Simulation summary

formula, space group, system, theory, remark, result
Pt₄Co₅(110) surface, I4/mmm, film thickness 11.1 Å, hybrid DFT (HSE06), -, maximum atom-resolved spin moment 2.369 Bohr magnetons
Co₂RhRb₂S₄(110) surface, Fmmm, film thickness 7.4 Å, DFT (LDA), -, maximum atom-resolved spin moment 1.764 Bohr magnetons
W₂CuCaO₈, P-1, -, DFT (PBEsol), -, maximum atom-resolved spin moment 0.597 Bohr magnetons
ErSCl, Pmmn, "nanosheet, 2-layer slab", HSE06+D3(BJ), -, maximum atom-resolved spin moment 2.957 Bohr magnetons
UO₂Br, Cmcm, "nanosheet, 1L", rVV10, -, maximum atom-resolved spin moment 0.861 Bohr magnetons
VGaMgS₃Se, Cm, -, hybrid DFT (HSE06), -, maximum atom-resolved spin moment 1.895 Bohr magnetons; median energy of optical transitions 6.888 eV
BaIrPtO6, P312, -, DFT (r2SCAN), -, maximum atom-resolved spin moment 1.154 Bohr magnetons
NbGdO₄, I4₁/a, -, DFT (PBEsol), -, maximum atom-resolved spin moment 6.881 Bohr magnetons
Mo₂BaF₈(010) surface, Immm, film thickness 8.3 Å, WC, not the ground state, maximum atom-resolved spin moment 2.421 Bohr magnetons
Rh₇Ta, Fm-3m, "Fe replacing Rh (Fe(Rh)) (next to 12 Rh), 1 of 28 replaced", hybrid DFT (HSE06), -, maximum atom-resolved spin moment 3.782 Bohr magnetons
CoPtF6, R-3, -, hybrid DFT (HSE06), -, maximum atom-resolved spin moment 2.773 Bohr magnetons
YbNiC2, Amm2, "(010) surface, 4.5 Å film", DFT (LDA), 4f levels left out; 4f moments left out, maximum atom-resolved spin moment 0.000 Bohr magnetons